First-principles data

compound  space group  case  method  remark  static permittivity
B3NP2  Imm2  -  DFT-PBEsol  doubtful  9.8
trigonal CsCu₃Se₂  P-3m1, no. 164  -  DFT-PBEsol  -  7.5
monoclinic NaSr₂LaSe₄  P2/m, no. 10  biaxially strained by -1.5% in the (001) plane, cell otherwise fixed  DFT-r2SCAN  -  12.2
monoclinic AlGe₃C₃N  Pm, no. 6  -  DFT-PBEsol  -  11.0